Computed values

formula; symmetry; theory; volume [A^3/atom]
Pd2Ni2GeSi3; Pm; PBEsol; 13.6